## SrFe5P3 (space group Cmcm)
DFT (r2SCAN) results
mean Bader basin volume (Sr): 17.2 Å³
mean Bader basin volume (Fe): 11.6 Å³
mean Bader basin volume (P): 18.5 Å³

## Sr3Ir2O7 (space group P2/c)
DFT (r2SCAN) results
mean Bader basin volume (Sr): 16.1 Å³
mean Bader basin volume (Ir): 11.9 Å³
mean Bader basin volume (O): 12.4 Å³